Crystal  Symmetry  Case  Functional  Remark  Result
amorphous indium zinc oxide with an atomic In:Zn ratio of 2:1  -  In atom (bonded to 5 O; to 6 O without the defect; 2.56 Å from the defect) at an O vacancy (charge 0; the missing O was bonded to 4 In; nearest metals In at 2.0 Å, In at 2.0 Å, In at 2.5 Å, In at 2.6 Å and In at 3.3 Å)  LAK on r2SCAN geometries  such values missed their lab check, which had only other elements; a learned potential made the glass; it may ionize in a larger cell; includes a lasting rearrangement of the glass  ¹¹⁵In quadrupole coupling C_Q (eQV_zz/h) -147 MHz
pristine Rh(111)  -  Cl atom (in Cl2MoO; bonded to Mo, and to Rh of the surface) of reacted MoOCl4 (split into Cl2MoO (on Rh) and 2 × Cl (on Rh)), coverage 1.01 per nm²  RPBE ΔSCF on r2SCAN+rVV10 geometries  not checked against measurements; other products may be lower  BE(Cl 2p3/2) + Φ(adsorbate-free surface) − BE(Cl 2p3/2, Cl bonded to Mo in MoOCl4 gas) -1.96 eV
amorphous InGaZnO_x (In/Ga/Zn molar ratio 1/4/1)  -  O atom (bonded to 1 In, 1 Ga and 1 Zn; 2.80 Å from the defect) at interstitial H (charge -1; as H on metal; nearest metals In at 1.9 Å, In at 2.1 Å, Ga at 2.8 Å, In at 3.0 Å and Ga at 3.0 Å)  r²SCAN  not checked against measurements; a learned potential made the glass; usually not the lowest form at this charge; without the cell's charged background, about 0.2 eV higher per unit of positive charge; with the core hole its sign may differ  initial-state O 1s binding energy relative to the average for oxygen in the defect-free film -0.39 eV; O 1s BE shift (initial state only, same atom, defective minus pristine) -0.22 eV
amorphous indium zinc oxide with an atomic In:Zn ratio of 1:1  -  O atom (bonded to 1 In and 3 Zn; 3.15 Å from the defect) at an O vacancy (charge 0; the missing O was bonded to 1 In and 3 Zn; nearest metals In at 1.9 Å, Zn at 2.0 Å, Zn at 2.3 Å, Zn at 2.4 Å and In at 2.9 Å)  LAK on r2SCAN geometries  such values missed their lab check; a learned potential made the glass; it may ionize in a larger cell  nuclear quadrupole coupling constant C_Q of ¹⁷O -1.51 MHz
the reaction MoNBr3* → MoBr3* + N* on Mo/N-terminated β-Mo2N(001)  -  -  r2SCAN+rVV10//rev-vdW-DF2  the same calculation in rev-vdW-DF2 missed its lab check; the barrier may be far too high, as the path may not begin at the reactant's lowest pose; a reactant or product has no intact minimum; further bonds break past the saddle  barrier height from the adsorbed reactant to the transition state 1.30 eV
α-cristobalite SiO2(101) with a single-silanol density of 4.9 nm⁻²  -  band of the O-H stretch of hydrogen-bonded OH bonded to Si (the higher in wavenumber of 2 such; one mode per cell) at the reacting site after the step Ge-O-H* + HfCl4 → Ge-O-HfCl3* + HCl (earlier: GeCl4 binds at O-H and loses Cl as HCl, then H2O replaces the grafted group's Cl with OH, releasing HCl (three times)), 1.6 nm² cell  r2SCAN+rVV10  such values missed their lab check in r2SCAN+rVV10; the product may have lower forms  harmonic frequency 3565 cm^-1; harmonic wavenumber after deuteration (H → D) 2597 cm^-1
YAG (YAG)  Ia-3d, cubic  substitutional beryllium impurity at the yttrium site (BeY)  HSE06  this charge state isn't settled  d_min(Be–O), q = +2 1.66 Å; off-center distance of the Be dopant, charge state +2 0.86 Å; d_min(Be–O), q = +1 1.57 Å; off-center distance of the Be dopant, charge state +1 1.34 Å; d_min(Be–O), q = 0 1.57 Å; off-center distance of the Be dopant, charge state 0 1.33 Å
oxygen vacancy with incorporated sulfur near the interface between amorphous HfO2 and the amorphous In3GaZn2O8 beneath it  -  0.1 Å into the amorphous HfO2 from interface 1  r²SCAN  one site in one model; the glass itself may hold the carrier; the defect moves or rebonds away from this site; includes a wider rearrangement of the stack; its depth differs with its charge; the same calculation in HSE06 missed its lab check  thermodynamic transition level ε(+6/+4) relative to the valence band maximum of amorphous In3GaZn2O8 0.43 eV; thermodynamic transition level ε(+4/0) relative to the valence band maximum of amorphous In3GaZn2O8 0.73 eV
single O atom adsorbed on Ir(211) with 1.6 preadsorbed hexafluoroacetylacetonate ligands per nm²  -  1.82 nm² cell, hfac: hexafluoroacetylacetonate  RPBE//rev-vdW-DF2  the same calculation in rev-vdW-DF2 missed its lab check on clean surfaces; the clean surface's cell may differ in width  shift in adsorption energy vs. the clean surface (positive if weaker) 0.13 eV
a free-standing (210) film of 8 cation layers cut from antipolar orthorhombic (Pbca) Hf0.5Zr0.5O2  -  indexed on a 10.0 × 5.2 × 5.1 Å cell, Hf and Zr in alternate planes, with 3 H2O taken up on each face per 73 Å² cell  LDA on r2SCAN+rVV10 geometries  not checked against measurements  E_form from bulk monoclinic P21/c and free molecular H2O at 0 K 155.9 meV per cation; bulk energy of the parent phase with respect to monoclinic P21/c bulk 27.2 meV per cation
amorphous In-Ga-Zn oxide (In:Ga:Zn = 4:1:1)  -  In atom (neighbours O at 2.12, 2.16, 2.19, 2.20 and 2.21 Å; H at 1.80 Å; nearest metal In at 2.96 Å; 1.8 Å from the defect) at an O vacancy holding two H (charge 0; as two H on metals; the missing O was bonded to 4 In; nearest metals In at 2.1 Å, In at 2.2 Å, In at 2.3 Å, In at 2.4 Å and Ga at 3.2 Å)  HSE06 ΔSCF on r2SCAN geometries  not checked against measurements; a learned potential made the glass  In 3d BE shift vs. mean In BE of the defect-free film -0.15 eV
OH-treated Ga dangling bond (N3 back-bonded) near the SiO2/Al0.25Ga0.75N interface on the polar faces  -  0.5 Å into the Al0.25Ga0.75N from interface 1, the metal face, (0001), of Al0.25Ga0.75N against SiO2  HISS  one site in one model; shallow levels aren't counted; a lower structure may be missing; the passivant also bonds to other atoms  charge state with the lowest formation energy at every Fermi level in the Al0.25Ga0.75N gap 0.00 e
trigonal Ni2Al3  P-3m1, trigonal  copper diffusion by exchange with a vacancy, on Al's site, paired with a vacancy of Al  r²SCAN  not checked against measurements; the host rearranges differently round the pair and the lone vacancy; in the lowest pair an atom of Ni has filled the Al vacancy and left its own site empty  vacancy–solute binding energy, positive for attraction 0.11 eV
slab model of the orthorhombic Pca21 HfO2 (010) surface (free-standing, 6 cation layers)  -  polar axis c, 2×1 cell, bare, doped with 2 Y for Hf and 1 O vacancy per 53 Å² cell, dopants in the second cation layer at the face with the higher vacuum level before doping  r2SCAN+rVV10  not checked against measurements  mean effective coordination number (ECoN) of Y 6.5; average bond length around yttrium 2.327 Å; avg. Y partial charge (Bader) 2.28 e; d_min(Y–Y) 4.79 Å; shortest Y–V_O distance 2.15 Å; avg. bond-vector change (far from dopants) 0.08 Å
polar orthorhombic HfO2 (space group Pca2_1) with 6.25% of the cations replaced by Mg and 6.25% by W  -  stress-free, one quasi-random Hf28Mg2W2O64 cell, single domain, axis 1 the long one and 3 along the polarization as counted from fluorite  PBEsol  not checked against measurements  d33 -2.0 pm/V; d31 -4.6 pm/V; d32 -1.5 pm/V; d15 -3.7 pm/V; d24 8.0 pm/V; d33,f piezo coefficient of a clamped thin film (c-axis direction) -3.78 pm/V
adsorbate-free Si(100) with buckled Si-Si dimers in a p(2×2) arrangement  -  C atom (in C6H18N3Ti; bonded to 3 H and N; C-N 1.48 Å) of the adsorbed product of the step Ti(NMe2)4 → Ti(NMe2)3* + NMe2*, coverage 0.85 per nm²  r2SCAN+rVV10  the product may have lower forms  shortest C-H bond distance 1.09 Å; maximum bond distance r_max(C–H) 1.10 Å; height relative to the topmost heavy atom of the surface before adsorption 1.1 Å